First-principles data

According to DFT-PBEsol, tungsten at a Σ5 coincidence-site-lattice symmetric tilt boundary in fcc Ir, (210) plane and [001] tilt axis (1.21 solute atoms per nm²) (remark: the same calculation in r2SCAN missed its lab check) has an energy change on moving the solute from its most stable bulk Ir site to the most stable segregation site (negative if bound) of -0.11 eV.